| formula | symmetry | case | method | remark | substitution energy E<sub>sub</sub> [eV] |
|---|---|---|---|---|---|
| InLa<sub>2</sub>NSr | P2/m | iron atom occupying an indium lattice site, 1 in every 6 substituted | DFT-HSE06 | - | 4.41 |
| NZr<sub>4</sub> | Pm-3m | carbon atom occupying a nitrogen lattice site, 1 in every 8 substituted | DFT-PBEsol | - | 2.54 |
| Ta4RhCo | P4/mcc | Cu substituting for Co, 1 in 4 | DFT-PBEsol | - | 1.15 |
| S<sub>6</sub>Se<sub>2</sub>Sn<sub>3</sub>Zr | P3m1 | antimony atom occupying a selenium lattice site (next to 3 Zr), 1 in every 6 substituted | DFT (LDA) | doubtful: it includes the strain energy of another functional's geometry | 2.50 |
| Ga<sub>3</sub>O<sub>2</sub>Sc<sub>9</sub> | P-3m1 | aluminum atom occupying a gallium lattice site (site 2 of 2), 1 in every 6 substituted | r2SCAN+SOC | - | 0.35 |
| ordered Mg<sub>0.5</sub>Cd<sub>0.25</sub>Zn<sub>0.25</sub>Se | P3m1 | antimony atom occupying a cadmium lattice site, 1 in every 4 substituted | DFT (LDA) | doubtful: it includes the strain energy of another functional's geometry | 2.63 |
| ordered W<sub>0.5</sub>Mo<sub>0.5</sub>STe | R3m | antimony atom occupying a molybdenum lattice site, 1 in every 4 substituted | PET-OMat-S (machine-learned potential) | doubtful: it includes the strain energy of another functional's geometry | 3.62 |
| Si | Ia-3 | substitutional palladium, 1 in every 64 substituted | PET-OMat-S (machine-learned potential) | - | -0.11 |